Calculated properties

tetragonal Ti₄C₅ (I4/m, no. 87) was studied in MS-B86bl (remark: doubtful: it includes the strain energy of another functional's geometry), where its E_f equals -0.07 eV per atom.